Simulation summary

4H-silicon carbide, magnesium-on-silicon substitution adjacent to fluorine in an interstitial position (Mg_Si–F_i), energetically preferred configuration in each charge state by DFT-HSE06 (remark: not checked against measurements) -> relaxation volume (charge state -1, electron reservoir at the VBM) 16.0 Å³, trace of the relaxation volume tensor for q = -1, EF at the CBM 15.7 Å³, gradient of formation energy against tensile biaxial strain, (001) plane, charge -1, p-type limit (EF at VBM) -292 meV/%, lowest slope of formation energy vs. tensile strain among defect orientations, uniaxial stress along [100], charge -1, Fermi level at the valence band maximum -117 meV/%, maximum strain derivative of the defect formation energy over orientations, uniaxial tension along [100], charge state -1, Fermi level at the VBM -115 meV/%